First-principles data

* clean Cu(111) vs. amorphous SiO2 with 4.1 OH/nm², initial uptake of tetrakis(dimethylamido)hafnium after the inhibitor methanesulfonic acid (100 Pa; a layer with a one-molecule gap in each cell wherever it stays), precursor pressure of 10 Pa: transition-state theory on r2SCAN+rVV10 (no better than guessing on published processes) (remark: this method missed its lab check on sticking probabilities; first steps on ideal surfaces, not a film's selectivity; one patch of a glass that a learned potential made; the slab has a lower form; this approach missed its lab check on selectivity; uptake on Cu(111) is rough; uptake on SiO2 is rough) log10(R_Cu(111)/R_SiO2) for uptake at 150 °C 1.8, log10(R_Cu(111)/R_SiO2) for uptake at 250 °C 1.8